Computed values

| crystal | case | theory | remark | result |
|---|---|---|---|---|
| pristine Ru(0001) | band of the wag of NH2 bonded to two Ru (one mode per cell) at the reacting site after the step NH3 → NH2* + H* (NH3 dissociates at a bond to H), 1.0 nm² cell | rev-vdW-DF2 | not checked against measurements; the product may have lower forms | infrared intensity (per cell, field normal to the surface) 0.1 km/mol |
| OH-terminated α-cristobalite SiO2(101) with 4.9 single Si-OH groups per nm² | band of the Si-O stretch of OH bonded to Si (mixed with the bend of OH bonded to Si; motion of the slab's own bonds; 4 modes per cell) at the reacting site before the step O-H* + SiH2I2 → O-SiH2I* + HI, 1.6 nm² cell | DFT-PBEsol | not checked against measurements | infrared intensity (per cell, field normal to the surface) 300 km/mol |
| hydroxyl-terminated monoclinic HfO2(-111) with 2.3 terminal and 2.3 bridged OH per nm² | band of the O-H stretch of hydrogen-bonded OH bonded to two Hf (the lower in wavenumber of 2 such; one mode per cell) at the reacting site after the step O-H* + MoO2Cl2 → O-MoO2Cl* + HCl, 1.3 nm² cell | rev-vdW-DF2 | not checked against measurements; the product may have lower forms | infrared intensity (per cell, field normal to the surface) 20 km/mol |
| pristine Si(100) in the p(2×2) asymmetric-dimer structure | band of the Mo-O stretch of O bonded to Mo and Si (mixed with the skeletal bend at Si bonded to O and three Si; one mode per cell) at the reacting site after the step MoO2Cl2 → MoO2Cl* + Cl*, 1.2 nm² cell | r2SCAN+rVV10 | not checked against measurements; this method's intensities are noisy on Si and Ge, and weak ones by twofold or more; the product may have lower forms | infrared intensity (per cell, field normal to the surface) 0.2 km/mol |
| AlN(10-10) with NH2 and H coadsorbed one per site on all first-layer Al and N atoms respectively | band of the antisymmetric deformation of CH3 bonded to N (mixed with the antisymmetric deformation of CH3 bonded to C; scissor of CH2 bonded to C and N; 7 modes per cell) at the reacting site after the step N-H* + Hf(NEtMe)4 → N-Hf(NEtMe)3* + HNEtMe, 0.9 nm² cell | rev-vdW-DF2 | not checked against measurements; the product may have lower forms | infrared intensity (per cell, field normal to the surface) 4.4 km/mol |
| otherwise H-passivated (110) surface of Ge | band of the bend of GeH bonded to three Ge (6 modes per cell) at the reacting site after the step Si2H6(g) → Si2H5* + H* (at two bonded surface atoms (bare Ge and bare Ge)), 1.4 nm² cell | DFT-PBEsol | not checked against measurements; the product may have lower forms | infrared intensity (per cell, field normal to the surface) 2.5 km/mol |
| β-Si3N4(0001) with 6.0 NH2 and 6.0 NH per nm² | band of the bend of NH bonded to two Si (the lower in wavenumber of 2 such; one mode per cell) at the reacting site after the step N-H* + MoF6 → N-MoF5* + HF, 1.5 nm² cell | rev-vdW-DF2 | not checked against measurements; the product may have lower forms | infrared intensity (per cell, field normal to the surface) 0.0 km/mol |
| amorphous Al2O3 with 7.2 OH per nm² | band of the Al-O stretch of OH bonded to Al (the highest in wavenumber of 3 such; one mode per cell), 1.1 nm² cell | DFT-PBEsol | not checked against measurements; one small patch, and a learned potential made the glass; rough, from few k-points | infrared intensity (per cell, summed over both in-plane directions) 40 km/mol |
| bare Co(0001) | band of the symmetric C-H stretch of CH2 bonded to C and S (one mode per cell) at the reacting site after the step EtSH → SEt* + H* (EtSH dissociates at a bond to H), 0.8 nm² cell | r2SCAN+rVV10 | not checked against measurements; the product may have lower forms | infrared intensity (per cell, field normal to the surface) 0.3 km/mol |
| diamond(111) with 1 ML of H (one on each surface C atom) | band of the symmetric Hf-Cl stretch of Cl bonded to Hf (one mode per cell) at the reacting site after the step C-H* + HfCl4 → C-HfCl3* + HCl, 0.9 nm² cell | rev-vdW-DF2 | not checked against measurements; the product may have lower forms; less sure, as it couples to atoms that were held | infrared intensity (per cell, field normal to the surface) 16 km/mol |
| H-terminated Si0.5Ge0.5(100)-(2×1) (one H per dimer atom) | band of the bend of GeH bonded to Ge and two Si (2 modes per cell) at the reacting site after the step Si-H* + HfCl4 → Si-HfCl3* + HCl, 1.2 nm² cell | DFT-PBEsol | not checked against measurements; one random arrangement of the alloy; the product may have lower forms | infrared intensity (per cell, field normal to the surface) 0.3 km/mol |
| (3 NH2 + NH3)/GaN(0001) with one adsorbate atop every surface Ga | band of the N-H stretch of hydrogen-bonded NH2 bonded to Ga (3 modes per cell), 1.0 nm² cell | r2SCAN+rVV10 | not checked against measurements; the slab has an unscreened polarization field | infrared intensity (per cell, field normal to the surface) 0.0 km/mol |
| amorphous Ta2O5 with 4.7 OH per nm² | band of the bend of OH bonded to Ta (mixed with the Ta-O stretch of OH bonded to Ta; the 3rd highest in wavenumber of 3 such; one mode per cell), 1.3 nm² cell | DFT-PBEsol | not checked against measurements; one small patch, and a learned potential made the glass; less sure, as it couples to atoms that were held | infrared intensity (per cell, field normal to the surface) 93 km/mol |
| 4H-SiC(0001), with one H on each top Si atom | band of the antisymmetric deformation of CH3 bonded to Si (6 modes per cell) at the reacting site after the step Si-H* + SiMe3(NMe2) → Si-SiMe3* + HNMe2, 1.0 nm² cell | r2SCAN+rVV10 | not checked against measurements; the product may have lower forms | infrared intensity (per cell, field normal to the surface) 3.7 km/mol |